First-principles data

Q: What does transition-state theory on ωB97M-V//r2SCAN+rVV10 give for Mo(CO)6 adsorbed on a full inhibitor layer of HCOOH (bound by HCOOH + OH* → CHO2* + H2O; 4.1 per nm²) on amorphous SiO2 surface bearing 4.1 OH groups per nm² (1.45 nm² supercell) (remark: not checked against measurements; one patch of a glass that a learned potential made; the slab has a lower form; with estimated vibrations)?
A: The Arrhenius parameter Ea of molecular desorption at 250 °C is 0.47 eV, the log10 of the first-order rate constant for molecular desorption in s⁻¹ at 150 °C is 10.8, the log10 of the first-order rate constant for molecular desorption in s⁻¹ at 250 °C is 11.9 and the log10 of the first-order rate constant for molecular desorption in s⁻¹ at 350 °C is 12.6.